Computed values

At the transition-state theory on r2SCAN+rVV10 level, aniline adsorbed on hydroxylated m-ZrO₂(1̄11) with 4.5 × 10¹⁴ bridging OH/cm² (in-plane cell area 1.33 nm², pressure of the gas 10 Pa) (remark: not checked against measurements; includes a rearrangement of the surface) shows a log10 of the equilibrium fractional coverage by the intact molecule at 250 °C, ignoring reactions of 0.0.
At the rev-vdW-DF2 level, the reaction H2* → 2 H* on Rh(111) precovered with 2.5 (Cp) per nm² (1.57 nm² cell) (remark: this method missed its lab check on clean surfaces' barriers; the top lies below the separated reactants or products) shows an Ea,rev (from separately adsorbed products) of 0.67 eV and an ETS − E(gas-phase reactant) of -0.24 eV.
According to optB88-vdW//rev-vdW-DF2, cyclo[CH2CH2CH2CH2CH2CH2] adsorbed on Mo(111) (remark: the same calculation in rev-vdW-DF2 missed its lab check) has a ΔE_ads (negative for stable adsorption) of -0.68 eV and a formation energy (reference species: CH₄(g), H₂(g)) of 3.14 eV.
At the rev-vdW-DF2//r2SCAN+rVV10 level, the reaction O-SiH3* + H2O → O-SiH2(OH)* + H2 (co-reactant's ligand exchange; following O-H* + SiH3(NiPr2) → O-SiH3* + HNiPr2; the grafted Si is bonded to one O of the surface) on α-cristobalite SiO2(101) with 4.9 single silanols per nm² (1.63 nm² cell) (remark: r2SCAN+rVV10 missed its lab check on barriers) shows an energy barrier measured from the adsorbed state of 1.24 eV, an apparent barrier referenced to separated reactants of 0.57 eV and a reverse activation barrier measured from the adsorbed final state of 1.93 eV.
At the optB88-vdW//rev-vdW-DF2 level, the dissociation of adsorbed CHCHCHCCHCHO into adsorbed CHCHCHCCHCO and H on Ir(111) (remark: the same calculation in rev-vdW-DF2 missed its lab check) shows an energy barrier for the surface reaction from the adsorbed initial state of 0.28 eV.
At the r2SCAN on HSE06 geometries level, Hᵢ in rutile (titanium dioxide) (charge 0, spin 1/2, about C1 symmetry, nucleus: Ti with 6 O at 1.97 to 2.12 Å, with the most spin) (remark: hardly checked against measurements for such a metal; much of the isotropic part may be the PAW potential's error; the orbital term is left out, and may be large; in a test radical the isotropic part was over 25% off the all-electron value) shows an isotropic hyperfine parameter a for ⁴⁷Ti of 11.7 MHz.
At the PBEsol ΔSCF on r2SCAN+rVV10 geometries level, an S atom (bonded to 2 H, and to Si of the surface) of intact adsorbed H2S on clean Si(100)-p(2×2) surface with asymmetric dimers (surface coverage 0.85 nm⁻²) (remark: not checked against measurements; at best metastable, as a reacted form is lower) shows a S 2p3/2 CLS relative to S coordinated to 2 H in an isolated H₂S molecule of -0.84 eV.
At the DFT (r2SCAN) level, an O atom (bonded to 1 In, 1 Ga and 1 Zn; 2.54 Å from the defect) at an O vacancy holding two H (charge +2; as one H on metal and a hydroxyl; the missing O was bonded to 2 In, 1 Ga and 1 Zn; nearest metals Ga at 1.7 Å, In at 2.2 Å, Zn at 2.6 Å, In at 2.7 Å and Ga at 3.7 Å) in amorphous In-Ga-Zn oxide (In:Ga:Zn = 1:3:2) (remark: not checked against measurements; a learned potential made the glass; without the cell's charged background, about 0.2 eV higher per unit of positive charge; with the core hole its sign may differ) shows an initial-state contribution to the O 1s binding energy shift from the average over O atoms in the defect-free film of 0.27 eV and an initial-state contribution to the O 1s binding energy shift, referenced to the same atom with no defect present of 0.32 eV.